First-principles data

OH-terminated amorphous SiO2 (4.1 OH nm⁻²), reaction OH* + Hhfac → hfac* + H2O (Hhfac = hexafluoroacetylacetone (enol)), 1.45 nm² cell, gas at 10 Pa by transition-state theory on rev-vdW-DF2//r²SCAN+rVV10 (remark: not checked against measurements; one patch of a glass that a learned potential made; the slab has a lower form) -> Arrhenius activation energy of desorption of the gaseous product (250 °C) 0.20 eV, log10 of the rate constant of desorption of the gaseous product in s⁻¹ (250 °C) 12.9
interstitial O in amorphous In-Ga-Zn oxide (In:Ga:Zn = 10:1:1), at a site where it rests at charge 0 as a peroxide ion, with O bonded to Ga at 1.86 Å, In at 2.40 Å, and O bonded to Zn at 2.19 Å, In at 2.20 Å, In at 2.22 Å by DD-PBE0 (remark: a learned potential made the glass; not checked against measurements, and a related check on crystals missed; a single hole may be bound too weakly; one site in one model) -> transition level below conduction band (0/-1) 1.39 eV, transition level below conduction band (-1/-2) 1.05 eV, transition level above valence band (0/-1) 1.52 eV, transition level above valence band (-1/-2) 1.87 eV
low-density a-InGaZnO4 (4.75 g/cm³) with interstitial H, 168-atom sample no. 8, Fermi level at the conduction band minimum, against ½H2 by r2SCAN meta-GGA (remark: a learned potential made the glass; not checked against measurements; includes a lasting rearrangement of the glass) -> formation energy at the most stable site (charge -1, as a hydroxyl beside two trapped electrons) -0.05 eV
clean, dimerized Si0.5Ge0.5(100) with p(2x2) dimer buckling, C atom (bonded to 2 C and O) of intact adsorbed hexafluoroacetylacetone (enol), coverage 0.82 per nm² by r²SCAN ΔSCF on r²SCAN+rVV10 geometries (remark: not checked against measurements; one random arrangement of the alloy) -> initial-state part of the C 1s shift (relative to C bonded to O and 2 C in gaseous Hhfac, 1.23, 1.43 and 1.54 Å from its heavy neighbours) -0.83 eV
amorphous Si3N4 with 4.3 NH2 and 4.3 NH per nm², surface N atom (bonded to 2 H and Si; accepting an H bond from N, donating an H bond to N; 1.0 Å below the surface's top heavy atom; one of 5 alike) by r²SCAN ΔSCF on r²SCAN+rVV10 geometries (remark: its lab check passed, but had no case like this; one small patch, and a learned potential made the glass; the surface is metastable, as it has a lower form) -> core-level N 1s binding energy (from the vacuum level, calibrated to one measured line) 402.50 eV, core-level N 1s binding-energy shift (relative to the substrate's own line) 1.48 eV, initial-state part of the N 1s shift (relative to the substrate's own line) 0.61 eV, final-state (screening) part of the N 1s shift (relative to the substrate's own line) 0.87 eV
Mo6 cluster on Ru(0001), unreacted with the surface by r²SCAN+rVV10 (remark: this method missed its lab check) -> energy of the heaped or upright form less the flat-lying form 1.22 eV
reaction cyclo[C(CF3)CHC(CF3)OSiO]* → SiOC(CF3)(CHC(CF3)(O))* on Rh(111) by RPBE//rev-vdW-DF2 -> activation barrier from the adsorbed reactant 0.54 eV
fluorosilicate glass (SiOF) with 7% F (modelled as Si36F8O68), one H2 molecule, at one cell's bottleneck, in a ring of 7 Si and 7 O atoms, centred 2.06 Å from the nearest atom of the undisturbed glass, closest contact H to O 2.37 Å, at the transition state by r²SCAN+rVV10 (remark: the glass is a bond-switching model) -> Bader charge of the molecule 0.01 e, bond length in the molecule 0.741 Å, largest displacement of an atom of the glass 0.44 Å, strain energy of the glass 0.14 eV